Calculations on the dissociation of adsorbed AlH(CH3)2 into adsorbed AlH(CH3) and CH3 on the Al/Ir-terminated IrAl(110) surface already bearing 7.8 CH3 per nm² (cell cross-section 1.02 nm^2) with harmonic transition-state theory on RPBE//rev-vdW-DF2 (remark: an adsorbed state may be short-lived; the saddle has no imaginary mode on a rigid slab; the surface itself rearranges; the layer rearranges into a higher form than its reference, and a lower one may exist; the reactant is unbound in this method, so this means little) yield a base-10 logarithm of the forward reaction rate constant in s⁻¹ at 200 °C of -17.7, a base-10 logarithm of the forward reaction rate constant in s⁻¹ at 300 °C of -12.8 and a base-10 logarithm of the forward reaction rate constant in s⁻¹ at 400 °C of -9.4.

Calculations on interstitial H near the interface of HfO2 on In-terminated InAs(001) (2.1 Å into the InAs from interface 1, the upper cation-terminated (001) face of InAs against HfO2, bonded to 1 As at charge +1, bonded to 1 In at charge -1) with HSE06 (remark: one site in one model; one charge is only metastable; this method missed its lab check) yield a defect transition level (+1/0) above EV of InAs of 1.19 eV, a (+1/0) charge transition level below the CBM of InAs of -0.94 eV, a thermodynamic charge-state transition energy (+1/0) measured from the valence band top of amorphous HfO2 of 3.67 eV, a (+1/0) charge transition level below the CBM of amorphous HfO2 of 1.88 eV, a defect transition level (+1/-1) above EV of InAs of 1.03 eV and a (+1/-1) charge transition level below the CBM of InAs of -0.78 eV.

With r²SCAN on HSE06 geometries, we obtain for Mo at the Al position in α-aluminum oxide (charge +2, spin 1/2, about C1 symmetry, nucleus: Mo with 6 O at 1.81 to 2.02 Å, part of the defect and with the most spin) a N↑ − N↓ in the atom's Voronoi cell of 0.777 electrons.

With HSE06 on r²SCAN geometries, we obtain for an O atom (bonded to 3 Ga; to 1 In and 3 Ga without the defect; 3.42 Å from the defect) at an O vacancy (charge +2; the missing O was bonded to 3 In and 1 Ga; nearest metals Ga at 2.3 Å, In at 2.3 Å, In at 2.4 Å, In at 2.7 Å and Ga at 2.9 Å) in a-In-Ga-O (cation ratio In:Ga = 1:2) (remark: such values missed their lab check; a learned potential made the glass) a C_Q (e²qQ/h) of ¹⁷O of 4.20 MHz.

With DD-PBE0 on HSE06 geometries, we obtain for Fe on Ga's site next to N on O's site in β-Ga2O3 in C2/m (charge +1, spin 5/2, on the Ga site with 6 O at a mean 2.00 Å and the O site with 3 Ga at a mean 1.87 Å, about Cs symmetry, nucleus: Ga with 6 O at 1.93 to 2.07 Å, 3.07 Å from the atom with the most spin, mean of 2 alike) a ⁶⁹Ga quadrupolar coupling constant CQ of 10.4 MHz and a N↑ − N↓ in the atom's Voronoi cell of 0.003 electrons.

Calculations on an O atom (neighbours Zn at 1.99 Å (which has 4 O), Zn at 2.03 Å (4 O), In at 2.11 Å (5 O), In at 2.12 Å (5 O); 2.42 Å from the defect) at interstitial H (charge -1; as H on metal; nearest metals Zn at 1.8 Å, In at 2.0 Å, Zn at 2.6 Å, Ga at 2.8 Å and Ga at 2.9 Å) in amorphous In-Ga-Zn-O (In:Ga:Zn = 1:3:2) with LAK on r²SCAN geometries (remark: such values missed their lab check; a learned potential made the glass; usually not the lowest form at this charge) yield a C_Q (e²qQ/h) of ¹⁷O of -1.36 MHz and a quadrupole asymmetry parameter η of 0.84.

Calculations on an ordered monolayer of the phosphonic acid C8H19O3P (R-PO(OH)2 → RPO3H* + ½ H2, R = octyl) on clean titanium (0001) surface (packing density 3.85 molecules/nm², 2 per supercell) with optB88-vdW on rev-vdW-DF2 geometries (remark: not checked against measurements; r2SCAN+rVV10's magnetism here may be an artefact; noisy by about 0.05 eV) yield a WF of the uncoated surface of 4.58 eV.

With DD-PBE0 on HSE06 geometries, we obtain for N on As's site next to Se on As's site in zinc-blende GaAs in F-43m (charge 0, spin 1/2, about Cs symmetry) (remark: this charge is never the stable one; the cell is far too small for this state) a total spin population on the As atoms of 0.39 electrons, a total spin population on the Ga atoms of 0.54 electrons, a total spin population on the N atoms of 0.06 electrons and a total spin population on the Se atoms of 0.02 electrons.

Calculations on Mg-doped monoclinic Hf0.5Zr0.5O2 (P21/c) with Mg on 6.25% of cation sites and charge-compensating vacancies on 3.12% of O sites (coherent with the (111) plane of the polar phase at 0% biaxial strain, in its own most stable orientation, one SQS supercell (Hf15Zr15Mg2O62)) with PBEsol (remark: not checked against measurements; the monoclinic phase is strongly distorted) yield a ΔE relative to the polar Pca2_1 film of 28.9 meV per formula unit.

With DD-PBE0 on HSE06 geometries, we obtain for Rh in an interstitial position in β-silicon nitride (charge -2, spin 1/2, about C3h symmetry, nucleus: Rh with 3 Si at 2.45 to 2.47 Å and 3 N at 2.55 to 2.58 Å, part of the defect and with the most spin) (remark: this charge is never the stable one) a N↑ − N↓ in the atom's Voronoi cell of 0.257 electrons.

Calculations on one O atom on free-standing monolayer h-BN with a four-atom hole (one N and its three neighbours) whose 6 rim atoms are replaced by O (at the transition state for passing through) with RPBE-D3(0) on r²SCAN+rVV10 geometries (remark: the top is that of leaving the landing site, not of the opening itself; changing places with one of the sheet's atoms may be far easier) yield a total magnetic moment of 2 μ_B.

With HSE06, we obtain for V_P near the HfO2/InP(001) interface with In termination (2.0 Å into the InP from interface 2, the lower cation-terminated (001) face of InP against HfO2, at a site bonded to 4 In) (remark: one site in one model; shallow levels aren't counted; includes a wider rearrangement of the stack) a lowest-energy charge state with the Fermi level at the InP valence band edge of 3 e and a charge state with the lowest formation energy for EF at the CBM of InP of -1 e.

Calculations on the gas-phase ligand exchange TiH(CH3)Cl2 + SiH4 → TiH2(CH3)Cl + SiH3Cl with transition-state theory with Eckart tunneling on ωB97M-V//ωB97X-D3(BJ) (remark: not checked against measurements) yield a base-10 logarithm of the high-pressure-limit probability of reaction per collision at 100 °C of -18.7, a base-10 logarithm of the high-pressure-limit probability of reaction per collision at 200 °C of -15.6, a base-10 logarithm of the high-pressure-limit probability of reaction per collision at 300 °C of -13.6 and a base-10 logarithm of the high-pressure-limit probability of reaction per collision at 400 °C of -12.2.

With r²SCAN on HSE06 geometries, we obtain for Ca at the Hf position adjacent to Sn at the Hf position in m-hafnia (charge -1, spin 1/2, about C1 symmetry, nucleus: Sn with 6 O at 2.00 to 2.13 Å, part of the defect, 2.0 Å from the atom with the most spin) (remark: this charge is never the stable one) a N↑ − N↓ in the atom's Voronoi cell of -0.006 electrons.

With r²SCAN, we obtain for Hf_In defect near the interface between amorphous HfO2 and the amorphous In2O3 beneath it (3.0 Å deep in the a-In2O3 layer measured from interface 1, bonded to 6 O) (remark: one site in one model; a metastable level in HSE06; the glass itself may hold the carrier; includes a wider rearrangement of the stack; involves a charge at which the stack's own anions bond to each other; not converged with the cell's size) a thermodynamic charge-state transition energy (+3/+2) measured from the valence band top of amorphous In2O3 of 0.66 eV.

Calculations on the dissociation of Al(N(CH3)2)F2* into AlF2* and N(CH3)2* on Al-terminated NiAl(100) with RPBE//rev-vdW-DF2 (remark: this method puts whole depositions too far uphill) yield a reaction energy with each species adsorbed separately of 0.18 eV.

With r²SCAN+rVV10//rev-vdW-DF2, we obtain for Ru(Me-amd)2(CO)2 adsorbed on Ru(10-15) precovered with 23.6 B per nm² (1.69 nm² cell, Me-amd: N,N'-dimethylacetamidinate) (remark: the same calculation in rev-vdW-DF2 missed its lab check on clean surfaces; an adsorbed state may be short-lived; the search may have missed a lower arrangement of the layer; the clean surface was searched harder than the layer; it binds differently on the clean surface) a weakening of adsorption relative to the clean surface (positive if weaker) of 2.81 eV.

With RPBE//rev-vdW-DF2, we obtain for CH3CH2I* → CH2CH2I* + H* on Ir(111) already carrying 2.9 × 10¹⁴ PF3/cm² (cell cross-section 1.03 nm^2) an energy barrier for the surface reaction from the adsorbed initial state of 1.69 eV, an activation energy of the reverse reaction from the separately adsorbed products of 0.97 eV and a difference in gas-referenced transition-state energy between the covered and clean surfaces (covered − clean) of 1.30 eV.

With r²SCAN+rVV10, we obtain for the reaction O-AlEt(OH)* + H2O → O-Al(OH)2* + C2H6 (co-reactant's ligand exchange; following O-H* + AlEt3 → O-AlEt2* + C2H6 and then O-AlEt2* + H2O → O-AlEt(OH)* + C2H6; the grafted Al is bonded to one O and one OH of the surface) on α-cristobalite SiO2(101) with 4.9 single silanols per nm² (1.63 nm² cell) (remark: not checked against measurements) an E(separated products) − E(separated reactants) of -1.58 eV, a relative energy of the adsorbed product state before desorption (separated reactants = 0) of -1.85 eV and an energy of desorption of the volatile reaction product of 0.28 eV.

With PBEsol on HSE06 geometries, we obtain for N at the O position adjacent to N at the O position in HZO in Pc (polar orthorhombic phase, Hf and Zr in alternate (001) planes, charge -1, spin 1/2, on the O site with 2 Hf and 1 Zr at a mean 2.11 Å and the O site with 2 Hf and 2 Zr at a mean 2.19 Å, about C1 symmetry, nucleus: Hf with 1 N at 2.10 Å and 6 O at 2.11 to 2.25 Å, 2.1 Å from the atom with the most spin) (remark: this charge is never the stable one; the isotropic part lacks core polarization) an isotropic hyperfine coupling constant of ¹⁷⁷Hf of -21.2 MHz and a ¹⁷⁷Hf anisotropic hyperfine parameter b (A∥ = a + 2b) of 0.54 MHz.

Calculations on an Al atom (in C4H10Al; bonded to 2 C, and to 2 O of the surface) of the adsorbed product of the step O-H* + AlEt3 → O-AlEt2* + C2H6 on amorphous Ta2O5 bearing 4.7 OH groups per square nanometer (adsorption density 0.79 nm⁻²) with r²SCAN+rVV10 (remark: one small patch, and a learned potential made the glass; the surface is metastable, as it has a lower form; the product may have lower forms) yield a shortest Al–C bond length of 1.97 Å, a maximum Al–C bond length of 1.98 Å, a d_min(Al_ads–O_surf) of 1.80 Å, a longest Al–O bond length to the surface of 1.88 Å and a vertical position with respect to the top non-H surface atom prior to adsorption of -0.6 Å.

Calculations on an In atom (with a share of the trapped electrons; neighbours O at 2.08, 2.14 and 2.17 Å; nearest metal In at 2.93 Å; 5.39 Å from the defect) at interstitial H (charge -1; as a hydroxyl; nearest metals Ga at 2.5 Å, In at 2.6 Å, In at 2.6 Å, Ga at 2.6 Å and In at 3.1 Å) in amorphous In-Ga-Zn-O (In:Ga:Zn = 3:1:1) with r²SCAN (remark: such values missed their lab check, which had only other elements; a learned potential made the glass; metals trap two of the electrons, and in HSE06 such forms are almost never as stable as charge +1) yield an indium-115 quadrupolar coupling C_Q of -250 MHz and a quadrupole asymmetry parameter η of 0.48.

Calculations on CH2CCHNH2 on the (101) face of Al/Cu-terminated θ-CuAl2 with optB88-vdW//rev-vdW-DF2 (remark: the same calculation in rev-vdW-DF2 missed its lab check) yield an adsorption energy, with more negative values meaning stronger binding of -2.18 eV and a formation energy taking CH4(g), NH3(g) and H2(g) as reference states of 3.15 eV.

Calculations on a Ti atom (in C6H18N3Ti; bonded to 3 N, and to Ge of the surface) of the adsorbed product of the step Ti(NMe2)4 → Ti(NMe2)3* + NMe2* on clean Ge(100)-p(2×2) with buckled dimers (adsorption density 0.78 nm⁻²) with r²SCAN on r²SCAN+rVV10 geometries (remark: the product may have lower forms; less sure, as electrons probably drifted into a level that the hole pulls down) yield a Q_Bader of Ti (final state, incl. core-hole charge) of 1.46 e and a change in adsorbate Bader electron population from the ground state to the core-hole state (overestimates electron transfer) of 0.70.

With r²SCAN+rVV10 on r²SCAN geometries, we obtain for one impact of a neutral 25 eV Kr atom on monolayer MoS2 (at normal incidence, lateral offsets 1.44 Å and 1.89 Å from two S atoms at the top, surface at 0 K, at F_max on the projectile) (remark: not checked against measurements; one trajectory, not a mean) a system potential energy measured from that of the unperturbed target and the free projectile of 9.67 eV.

Calculations on an individual Mn adatom at the Ag(111) B-step with triangular microfacets with transition-state theory on RPBE with r²SCAN+rVV10's prefactor (remark: the same calculation in r2SCAN+rVV10 missed its lab check on barriers; only a scale, as the barrier is under 3 kT) yield a hop frequency per pathway on the terrace at 25 °C of 4.7e+11 s⁻¹, a hop frequency per pathway on the terrace at 100 °C of 6.1e+11 s⁻¹, a hop frequency per pathway on the terrace at 250 °C of 8.1e+11 s⁻¹ and a hop frequency per pathway on the terrace at 400 °C of 9.5e+11 s⁻¹.

With LAK ΔSCF on r²SCAN geometries, we obtain for an O atom (neighbours Ga at 1.82 Å (which has 4 O), Ga at 1.89 Å (4 O), Ga at 2.23 Å (5 O); 3.09 Å from the defect) at an O vacancy holding one H (charge -1; as H on metal; the missing O was bonded to 1 In and 2 Zn; nearest metals Zn at 1.7 Å, Zn at 1.9 Å, In at 2.3 Å, Ga at 3.3 Å and Ga at 3.7 Å) in amorphous In-Ga-Zn-O (In:Ga:Zn = 1:2:1) (remark: not checked against measurements; a learned potential made the glass; metals trap two of the electrons, and in HSE06 such forms are almost never as stable as charge +1; without the cell's charged background, about 0.2 eV higher per unit of positive charge) an oxygen 1s core-level binding energy minus its mean value in the film without defects of 0.51 eV.

Calculations on an ordered monolayer of the phosphonic acid C10H6F17O3P (R-PO(OH)2 → RPO3H* + ½ H2, R = 1H,1H,2H,2H-perfluorodecyl) on clean aluminum (111) surface (packing density 2.42 molecules/nm², 1 per supercell) with optB88-vdW on rev-vdW-DF2 geometries (remark: this kind of calculation missed its lab check; such changes were mostly too negative; noisy by about 0.05 eV; a thicker slab binds a little more weakly) yield a Φ_coated − Φ_uncoated of -0.04 eV.

With ωB97M-V/C-PCM//B3LYP-D4, we obtain for aqueous-phase scission of the zirconium–oxygen bond in Zr(OH)3-OZr(OH)3 (a molecular model for ZrO2) by HF (pathway with the entering group first bound to the metal, at 1 M etchant with 6 more explicit waters) (remark: this method missed its lab check; includes the metal's uptake of water; the metal may hold too few waters; forms with a further bridge, which can be much lower, were left out) a ΔG(separated reactants → reactant complex) at 25 °C of -151.9 kJ mol⁻¹, a first transition-state free energy referenced to the reactants at infinite separation (zirconium–fluorine bond formation, 25 °C) of -122.1 kJ mol⁻¹, a ΔG for forming the first intermediate, with the bond unbroken and a new non-water ligand on the metal, from the separate reactants at 25 °C of -193.0 kJ mol⁻¹, a Gibbs free energy change from the isolated reactants to the second transition state (involving 2 H transfers) at 25 °C of -150.5 kJ mol⁻¹, a Gibbs free energy of the second intermediate (bond intact, new non-water ligand on the metal) relative to the separated reactants at 25 °C of -183.1 kJ mol⁻¹ and a relative free energy of TS3 (2 H transfers, 25 °C, isolated reactants = 0) of -130.4 kJ mol⁻¹.

Calculations on the breaking of the Si-O bond by H2O attack on Si(CH3)(OH)2-OSiH3 (a molecular model of low-k organosilicate) in aqueous media (microsolvated by 6 additional waters, in pure water, direct adduct-free channel, not the lowest channel located) with LC-ωPBE-D3(BJ)/SMD//B3LYP-D4 (remark: this method missed its lab check) yield an activation free energy at 25 °C (largest rise from the reactants or any earlier minimum) of 108.5 kJ mol⁻¹.

With rev-vdW-DF2//r²SCAN+rVV10, we obtain for the ligand transfer F* + NbCl5 → Cl* + NbFCl4, which hands Cl to a top Li atom (originally bonded to 5 F) on LiF(100) (1.18 nm² cell) (remark: not checked against measurements) an initial-state adsorption energy E_ads (negative values indicate binding) of -0.97 eV, an E_rxn, isolated reactants to isolated products of 0.15 eV, a reaction energy with products still adsorbed, relative to the separated reactants of -0.61 eV and an energy to desorb the gaseous product of 0.75 eV.

With RPBE at r²SCAN's lattice, we obtain for Cu at the Zn position adjacent to N at the O position in wurtzite zinc(II) oxide in P63mc (C3v-symmetric defect, net charge -1) a nitrogen–copper bond distance in the defect center of 1.884 Å.